First-principles data

- RbTiTe2 (space group R-3m), (10-14) surface: r2SCAN+rVV10 surface energy per unit area 0.26 J m-2
- La2CuP2O (space group C2/m): r2SCAN+rVV10 ΔEf -1.96 eV/atom